Calculated properties

Within r2SCAN+rVV10//rev-vdW-DF2, AlH(CH3)I* → AlH(CH3)* + I* on the Al-terminated Al3Ti(110) surface (remark: this method puts whole depositions too far uphill) is found to have a surface reaction energy ΔE, each adsorbate in its own cell of 0.06 eV. Zr replacing Sn (Zr_{Sn}) in tetragonal rutile stannic oxide (neutral, defect concentration 1 × 10²⁰ cm⁻³) was studied in PBEsol (partly with r2SCAN force constants) + T-matrix and Boltzmann transport (remark: the same calculation in r2SCAN missed its lab check), where its κL (⊥ c, 300 K) equals 30.7 W/mK and its κph(300 K) along c equals 45.2 W/mK. Ni3Te2 (P21/m) (crystal structure from r2SCAN, cell edges b, a, c in order of increasing length) was studied in DFT (r2SCAN), where its ρλ product (constant mean free path, from the direction-averaged conductivity) equals 16.0 ×10⁻¹⁶ Ω m². SiClN(C(CH3)(NCH3))(CH3) adsorbed on Si-terminated MnP-type RhSi(011) (axes b < a < c) was studied in RPBE//rev-vdW-DF2 (remark: the same calculation in rev-vdW-DF2 missed its lab check), where its formation energy referenced to gas-phase CH4, NH3, SiH4, HCl and H2 equals 3.13 eV. Within DFT (r2SCAN), an O atom (bonded to 2 Ga and 1 Zn; 3.88 Å from the defect) at an O vacancy holding one H (charge +1; as H on metal; the missing O was bonded to 2 Ga and 1 Zn; nearest metals Ga at 1.7 Å, Ga at 1.8 Å, Zn at 3.4 Å, Ga at 3.9 Å and In at 3.9 Å) in InGaZnO4 (amorphous, low density, 5.24 g/cm³) (remark: such values missed their lab check; a learned potential made the glass) is found to have a C_Q(¹⁷O) of 5.39 MHz and a η (EFG) of 0.46. Within LAK on r2SCAN geometries, an H atom (of a hydroxyl; nearest O at 0.981 and 1.80 Å; its O has In at 2.12 Å (which has 5 O), In at 2.14 Å (5 O)) at interstitial H (charge +1; as a hydroxyl; nearest metals In at 2.6 Å, In at 2.7 Å, In at 2.7 Å, Zn at 2.9 Å and Ga at 3.0 Å) in amorphous 3:1:2 indium-gallium-zinc oxide (remark: such values missed their lab check, which had only other elements; a learned potential made the glass; the structure isn't a minimum in HSE06) is found to have a C_Q (e²qQ/h) of ²H of 0.240 MHz and a η (EFG) of 0.08. The reaction N-H* + Ru(tmm)(CO)3 → N-Ru(CO)3(tmm·H)* (Ru(tmm)(CO)3 = tricarbonyl(trimethylenemethane)ruthenium) at a full inhibitor layer of butanoic acid (bound by nPrCOOH + NH2* → C4H7O2* + NH3; 4.3 per nm²), less one molecule per cell, on amorphous Si3N4 with 4.3 NH2 and 4.3 NH per nm² (1.16 nm² cell, gas at 10 Pa) was studied in transition-state theory on HSE06-D3(BJ)//r2SCAN+rVV10 (remark: not checked against measurements; its edge-sharing tetrahedra may be unusually reactive; no saddle was found; one patch of a glass that a learned potential made; the product can fall back, so it assumes a further step that takes 1 s; the products lie above the transition state; the slab has a lower form; with estimated vibrations), where its log10 of the net rate per site in s⁻¹ at 150 °C, for this reaction in the absence of competing ones equals -32.0, its log10 of the net rate per site in s⁻¹ at 250 °C, for this reaction in the absence of competing ones equals -28.5 and its log10 of the net rate per site in s⁻¹ at 350 °C, for this reaction in the absence of competing ones equals -26.1. SiCl* dissociation to Cl* + Si* over Si-terminated NbSi2(10-12) was studied in rev-vdW-DF2 (remark: not checked against measurements), where its surface reaction energy ΔE, each adsorbate in its own cell equals -0.10 eV. A surface Si atom (bonded to 4 Ni and Si, and to Mo of the adsorbate; level with the adsorbate-free surface's top heavy atom) beside intact adsorbed MoCl5 on clean NiSi(010) surface (indexed in Pnma with b as the shortest axis) (0.89 nm⁻² coverage) was studied in RPBE ΔSCF on r2SCAN+rVV10 geometries (remark: its lab check passed, but had no case like this; the thin slab distorts; the surface is metastable, as it has a lower form; partly dissociated, with a bond stretched by over 18%; at best metastable, as a reacted form is lower), where its Si 2p3/2 binding energy (referenced to the Fermi level, calibrated to one measured line) equals 99.14 eV and its Si 2p3/2 core-level shift with respect to the substrate line equals -0.53 eV. The reaction Si-O + CH3OH → Si-OCH3 + H-O of one molecule with one Si-O bond in glassy SiO2 (scissile bond of 1.62 Å chosen to give a low-energy product, attacked Si center 4-fold coordinated by O, departing O 2-fold by Si with a bond angle of 143°) was studied in r2SCAN+rVV10 (remark: a learned potential made the glass), where its ZPVE contribution to the reactant-complex energy (w.r.t. the infinitely separated molecule and glass) equals 0.07 eV, its zero-point energy correction to the transition-state energy relative to the free gas and the empty glass equals -0.04 eV and its ZPE-corrected minus uncorrected reaction energy (both measured from the free gas and the empty glass) equals 0.05 eV. Within rev-vdW-DF2, TiF3 adsorbed on N/Ti-terminated TiN(100) is found to have a d_min(Ti–N), adsorbate Ti to surface N of 1.93 Å, a minimum Ti(ads)-Ti(surf) bond distance of 2.62 Å, a d_min(F–Ti), adsorbate F to surface Ti of 2.21 Å and a d_max(Ti-F) within the adsorbate of 1.90 Å. Within HSE06 on r2SCAN geometries, an O atom (bonded to 2 Ga and 1 Zn; 3.18 Å from the defect) at an O vacancy holding one H (charge +1; as H on metal; the missing O was bonded to 1 In and 2 Ga; nearest metals Ga at 1.9 Å, In at 2.5 Å, Ga at 2.9 Å, Ga at 2.9 Å and Ga at 3.3 Å) in amorphous In-Ga-Zn oxide (In:Ga:Zn = 1:4:1) (remark: such values missed their lab check; a learned potential made the glass) is found to have a C_Q(¹⁷O) of 6.15 MHz. Within PBE0-D3(BJ)//ωB97X-D3(BJ), the electron-induced dipolar dissociation of gaseous SeS2 into S⁻ and SeS⁺ (remark: not checked against measurements) is found to have a thermochemical threshold Eth(0 K) of 9.59 eV. O* on Ru(0001) with 1 ML H* in fcc hollows (adsorbate density 0.99 nm^-2) was studied in r2SCAN+rVV10 (remark: not checked against measurements; at best metastable, as a reacted form is lower in r2SCAN+rVV10; a bond of the surface opens), where its E_slab+ads − E_slab − E_ads,free equals -3.86 eV and its adsorption energy relative to ½ O2 equals -1.03 eV. Within ωB97X-D3(BJ), the bimolecular gas-phase insertion step SiCl2 + GeH4 → GeH3SiHCl2 is found to have a q_Hirshfeld(Ge) in the product of 0.18 e and a q_Hirshfeld(Si) in the product of 0.26 e. the surface reaction H2O(ads) + Br(ads) → HBr(ads) + OH(ads) on Mo(110) bearing 6.2 preadsorbed Br per nm² (1.12 nm² of surface per periodic cell) was studied in optB88-vdW//rev-vdW-DF2 (remark: not checked against measurements), where its surface reaction energy ΔE, each adsorbate in its own cell equals 1.03 eV. an isolated pair of neutral Ca atoms (lowest electronic state found, head-on collision, by centre-of-mass energy) was studied in scalar-relativistic r2SCAN (remark: not checked against measurements), where its distance of closest approach r0 at E = 1000 eV equals 0.4778 Å and its distance of closest approach r0 at E = 3000 eV equals 0.3123 Å. Within r2SCAN+rVV10 with HSE06 band edges, a Cr interstitial (Cr_{i}) in hexagonal cadmium sulphide (at the chemical-potential limit giving the lowest formation energy, Δμ(Cr) = -0.45 eV (elemental reference)) (remark: a lower state may be missing; not checked against measurements) is found to have a defect formation energy ΔHD,q (q = +2, EF = EV) of -0.92 eV, a defect formation energy ΔHD,q (q = +1, EF = EV) of 0.26 eV and a defect formation energy with EF halfway between the VBM and CBM of 1.31 eV. Within PBEsol on r2SCAN+rVV10 geometries, a freestanding (110)-oriented nonpolar Pbcn HfO2 thin film with a thickness of 3 cation layers (indices in the a, b, c = 4.9, 5.7, 5.2 Å setting, adsorbate-free) (remark: not checked against measurements) is found to have a surface energy σ (mean of both faces) of 1.45 J m⁻², a relative energy ΔE referenced to monoclinic P21/c bulk of 725.4 meV per cation, a parent bulk phase energy with the monoclinic (P21/c) bulk set to zero of 133.1 meV per cation and a size of the vacuum-level shift from one face to the other of 0.00 eV. P at the Σ11 (113)[1-10] symmetric tilt grain boundary in fcc Cu (substituting for Cu, 4.72 solute atoms per nm²) was studied in r2SCAN + Landauer transport (remark: this method missed its lab check on pure metals' clean boundaries; may not be converged), where its solute-induced increase in specific grain boundary resistance equals 0.394 fΩ m², its RA equals 0.459 fΩ m², its mean reflection coefficient for electrons equals 34.2 % and its specific Landauer conductance (per unit area) equals 0.7457 ×10¹⁵ S/m². Within ωB97M-V/SMD//B3LYP-D4, the reaction of SiH(NH2)2-NHSiH3 (H-rich nitride or polysilazane model cluster) with liquid water to break the Si–N bond with the aid of H3PO4 (3 added explicit waters, c(etchant) = 1 mol/L, along the associative path) (remark: this method missed its lab check) is found to have an Eel(INT3, adduct) − Eel(separated reactants) of -124.7 kJ/mol, a ΔE_elec of hydrogen-transfer TS4 relative to infinitely separated reactants of -122.8 kJ/mol, an electronic energy of INT4 (adduct) relative to the separated reactants of -129.0 kJ/mol, an electronic energy of the fifth transition state (Si–O bond breaking) relative to the isolated reactants of -110.1 kJ/mol, an electronic energy of the fifth intermediate (adduct) relative to the separated reactants of -139.2 kJ/mol and an electronic energy of the sixth transition state relative to the separated reactants (H transfer) of -102.7 kJ/mol. InAs (F-43m) with Te on 6.25% of the As sites (1.1×10²¹ cm⁻³) (periodic array of neutral dopants, at the undoped r2SCAN+rVV10 lattice, no spin-orbit coupling) was studied in DFT (r2SCAN) (remark: not checked against measurements), where its Fermi energy measured from the bottom of the conduction band for rigid filling of the undoped host bands with as many electrons equals 1.450 eV and its D(EF) for rigid bands of the pure host at matched electron density equals 5.3e+21 per eV per cm³. Within PBEsol (partly with r2SCAN force constants) + T-matrix and Boltzmann transport, P replacing N (P_{N}) in wurtzite aluminum nitride (defect charge q = 0, n_def = 1 × 10^20 cm^-3, T = 300 K, RTA solution) (remark: the same calculation in r2SCAN missed its lab check) is found to have a frequency below which phonons carry 50% of the heat of 3.4 THz and a mean free path below which phonons carry 50% of the heat of 410 nm. The F-F pair (F_{i}–F_{i}) in diamond cubic silicon (most stable configuration of each charge state) was studied in hybrid DFT (HSE06) (remark: the pair may not be bound), where its change in defect formation energy at +1.5% volumetric strain under hydrostatic deformation, charge state +2, Fermi level at the VBM equals -236 meV.